Simulation summary

GGA-PBEsol run on wurtzite ZnS (space group P63mc), (11-20) surface, 11.3 Å film finished: ionization energy = 6.1 eV [measured: ZnS (phase not stated): ionisation energy = 7.5 eV]
HSE06@PBE run on Ge1 S4 Sn1 (space group I41/a, no. 88), ultrathin sheet, 3 layers finished: ionization energy = 6.5 eV
SCAN run on Mo2 S3 Se1 (space group Pm, no. 6), ultrathin sheet, 2 layers (remark: doubtful) finished: ionization energy = 6.0 eV
GGA-PBE run on WZ indium phosphide, (10-10) facet, 10.8 Å film finished: ionization energy = 5.3 eV [measured: InP (phase not stated): ionisation energy = 5.69 eV (photothreshold)]